Simulation summary

r2SCAN+rVV10 predicts that the reaction [C4H9S]* + HfCl4 → Cl* + [C4H9S]HfCl3 at a full inhibitor layer of butanethiol (bound by BuSH → C4H9S* + ½ H2; 5.9 per nm²), less one molecule per cell, on bare Cu(100) (1.01 nm² cell) (remark: the reference layer relaxed to a lower form) has a Bader charge of the reacting Cu atom at the transition state of 0.19 e, a Bader charge of the reacting S atom at the transition state of -0.58 e, a Bader charge of the reacting Hf atom at the transition state of 2.28 e and a Bader charge of the reacting Cl atom at the transition state of -0.65 e.